Calculated properties

crystal & symmetry & case & method & remark & result \\
\hline
monoclinic ZrO2 & P21/c & N on O's site next to Ti on Zr's site, charge -1, on the O site with 4 Zr at 2.15 to 2.27 Å, atom: Zr with 6 O at 2.06 to 2.28 Å and 1 N at 2.17 Å, 2.2 Å from the defect & DFT (r2SCAN) & - & ground-state Bader charge of Zr 2.60 e; Zr Bader charge variation ΔQ with respect to the perfect lattice -0.06 e \\
MoP (molybdenum phosphide) & P$\bar{6}$m2 & vacancy-assisted Zr migration, on Mo's site, paired with a vacancy of Mo & DFT (r2SCAN) & a structure wasn't relaxed in its final electronic state & zirconium Bader net charge in the minimum-energy state 1.61 e; μ(Zr) in the lowest-energy state 0 μB; relaxation volume in the lowest-energy state 5.1 Å^3; minimum Zr-P distance in the ground state 2.53 Å; minimum Zr-Mo distance in the ground state 3.20 Å \\
hydroxylated w-ZnO(0001) with a bridging OH coverage of 5.6 nm⁻² & - & Zr atom (in C9H17N2Zr; bonded to 2 N and 5 C, and to 2 O of the surface) of the adsorbed product of the step O-H* + ZrCp(NMe2)3 → O-Zr(C5H5)(NMe2)2* + HNMe2, coverage 0.92 per nm² & r2SCAN on r2SCAN+rVV10 geometries & the slab has an unscreened polarization field; the product may have lower forms & ground-state Bader charge of Zr 2.40 e; net Bader charge of the core-ionized zirconium atom, core-hole charge included 2.33 e; gain in QTAIM electron population of the adsorbate due to the core hole (exaggerates the charge transfer) 0.49 \\
Zr on Ti's site in amorphous Ti42Si8N50 & - & mean over sites & DFT (r2SCAN) & a learned potential made the glass & Bader charge on the Zr atom 2.01 e; atomic volume of Zr from Bader analysis 11.9 Å^3; local magnetic moment of Zr 0 μB; minimum interatomic distance to Zr 2.12 Å \\
PtAl$_2$ (platinum dialuminide) & Fm$\bar{3}$m & point defect $\mathrm{Zr_{Al}}$ & DFT (r2SCAN) & - & Bader charge on Zr 1.70 e; magnetic moment on the Zr atom 0 μB; relaxation volume 9.7 Å^3; minimum Zr-Pt distance 2.63 Å; minimum Zr-Al distance 3.04 Å \\
HfZrO4 & Pc & Ga on Hf's site next to W on Hf's site, polar orthorhombic phase, Hf and Zr in alternate (001) planes, charge +1 & DFT (r2SCAN) & - & Bader atomic charge at a single Zr site (distance to defect centre: 5.0 Å) 2.69 e \\
(2×1)-reconstructed Ge(100) surface with one Ge–OH and one Ge–H per dimer, all Ge–OH on the same side of the row & - & Zr atom (in Cl3Zr; bonded to 3 Cl, and to 2 O of the surface) of the adsorbed product of the step O-H* + ZrCl4 → O-ZrCl3* + HCl, coverage 0.78 per nm² & r2SCAN on r2SCAN+rVV10 geometries & the product may have lower forms; less sure, as electrons probably drifted into a level that the hole pulls down & net Bader charge of the core-ionized zirconium atom, core-hole charge included 2.39 e; gain in QTAIM electron population of the adsorbate due to the core hole (exaggerates the charge transfer) 0.49 \\
hydroxyl-covered hexagonal La$_2$O$_3$(0001) bearing 10.0 OH groups per square nanometer & - & Zr atom (in C9H24N3Zr; bonded to 3 N, and to 2 O of the surface) of the adsorbed product of the step O-H* + Zr(NEtMe)4 → O-Zr(NEtMe)3* + HNEtMe, coverage 0.83 per nm² & r2SCAN on r2SCAN+rVV10 geometries & one of several forms of this termination; the surface is metastable, as it has a lower form; the product may have lower forms & ground-state Bader charge of Zr 2.46 e \\
dimerized (100) face of Si$_{0.5}$Ge$_{0.5}$, each dimer carrying OH on its silicon atom and H on its germanium atom, with the OH groups zigzagging from side to side along the row & - & Zr atom (in C11H24N3Zr; bonded to 3 N and 5 C, and to O of the surface) of reacted ZrCp(NMe2)3 (turned into C11H24N3Zr (with H from the slab, on O)), coverage 0.82 per nm² & r2SCAN on r2SCAN+rVV10 geometries & one random arrangement of the alloy; other products may be lower & ground-state Bader charge of Zr 2.38 e \\